rev-vdW-DF2 gives a layer of atomic H on the stepped Mo(321) surface (14.4 H atoms/nm²) (remark: this method missed its lab check on pure metals) a mean adsorption energy per H atom (H taken from gaseous ½ H2, negative if exothermic) of -0.65 eV.
r2SCAN+rVV10 on rescaled rev-vdW-DF2 geometries predicts that a layer of atomic H on the Ir(111) surface (10.3 H atoms/nm²) (remark: the same calculation in rev-vdW-DF2 missed its lab check on pure metals) has a mean adsorption energy per H atom (H taken from gaseous ½ H2, negative if exothermic) of -0.49 eV.
rev-vdW-DF2 gives a layer of atomic H on the Si-terminated tetragonal WSi2(112) surface (9.7 H atoms/nm²) (remark: this method missed its lab check on pure metals) a mean adsorption energy per H atom (H taken from gaseous ½ H2, negative if exothermic) of -0.43 eV.